{"formula": "InAlPAs", "sg": "R3m", "case": "+4.5% shear strain between [1-100] and [0001]", "xc": "HSE06+D3(BJ)", "calculated smallest direct gap [eV]": 1.361}